Computed values

crystal	system	method	remark	atoms-in-molecules (AIM) charge on the Zr undergoing attack [e]	atoms-in-molecules (AIM) net charge of the leaving oxygen [e]	net atomic charge of the molecule's O from Bader analysis [e]	atoms-in-molecules (AIM) net charge of the transferred hydrogen [e]
a-ZrSiO4	reaction Zr-O + H2O → Zr-OH + H-O of one molecule with one Zr-O bond, at one 2.23 Å bond picked as typical, with the attacked Zr bonded to 7 O, and the leaving O to 4 Zr at angles of 97°, 109° and 140° to the bond, in the product	r2SCAN+rVV10	a learned potential made the glass; other bonds change too; the attacked bond doesn't fully break	2.72	-1.31	-1.30	0.59
amorphous ZrO2	reaction Zr-O + H2O → Zr-OH + H-O of one molecule with one Zr-O bond, at one 1.96 Å bond picked for a low product, with the attacked Zr bonded to 6 O, and the leaving O to 2 Zr at an angle of 146° to the bond, at the transition state	r2SCAN+rVV10	a learned potential made the glass; other bonds change too; the attacked bond doesn't fully break	2.65	-1.34	-1.36	0.62